Calculated properties

Cu in Fm-3m, ordered alloy formed by replacing 1 out of every 16 Cu atoms with Ni, neutral Cu<sub>15</sub>Ni cell of space group Im-3m, uniaxial tension along [110], other stress components relaxed by r²SCAN -> d(Cu–Cu) (most elongated Cu–Cu bond, tensile strain ε = 0%) 2.529 angstrom, d(Cu–Cu) (most elongated Cu–Cu bond, tensile strain ε = 1%) 2.556 angstrom, d(Cu–Cu) (most elongated Cu–Cu bond, tensile strain ε = 2.5%) 2.595 angstrom, d(Cu–Cu) (most elongated Cu–Cu bond, tensile strain ε = 5%) 2.660 angstrom, d(Cu–Cu) (most elongated Cu–Cu bond, tensile strain ε = 6.2%) 2.692 angstrom, d(Cu–Cu) (most elongated Cu–Cu bond, tensile strain ε = 7.5%) 2.724 angstrom